{"compound": "tetragonal BeZnS2", "space_group": "I-42d", "method": "r²SCAN", "volumetric mass density [g cm⁻³]": 3.423, "⟨dNN⟩ [Å]": 2.172, "lattice parameter along the a axis [Å]": 5.152, "unit-cell edge length c [Å]": 10.13, "avg. NN distance at the Be site (4 neighbors) [Å]": 2.121}
{"compound": "cubic RhNiAs", "space_group": "F-43m", "method": "PET-OMat-S (machine-learned potential)", "enthalpy of formation [eV atom⁻¹]": -0.30}
{"compound": "orthorhombic TeO2", "space_group": "Fdd2", "method": "HSE06", "b-axis length [Å]": 10.34, "unit-cell edge length c [Å]": 4.556, "volumetric mass density [g cm⁻³]": 5.453, "⟨dNN⟩ [Å]": 1.871, "shortest Te–neighbor distance in the first coordination shell [Å]": 1.871, "longest Te bond length in the first coordination shell [Å]": 2.113, "expt.": "TeO2 (P41212): density = 5.9 g/cm³"}
{"compound": "SnTaNbO6", "space_group": "Cm", "system": "+0.5% biaxial strain in the (001) plane", "method": "r²SCAN", "remark": "without LO-TO splitting", "highest Γ-point phonon frequency [1/cm]": 846}
{"compound": "MgAl2Se4", "space_group": "Cccm", "method": "r²SCAN", "V/N [A^3/atom]": 23.7}
{"compound": "rhombohedral Nb2V3Al", "space_group": "R-3m", "system": "+1.2% (11-20) biaxial strain", "method": "r2SCAN+SOC", "density of states within about 0.2 eV of the Fermi energy [states/eV per atom]": 0.996, "E_strain [meV atom⁻¹]": 3.356, "average in-plane normal stress (+ tensile, − compressive) [GPa]": 2.883}
{"compound": "cubic IrGa2", "space_group": "Fm-3m", "method": "N12", "enthalpy of formation [eV atom⁻¹]": -0.40}
{"compound": "Ti4C2GeCd", "space_group": "P-6m2", "method": "WC", "calculated band gap [eV]": 0.00}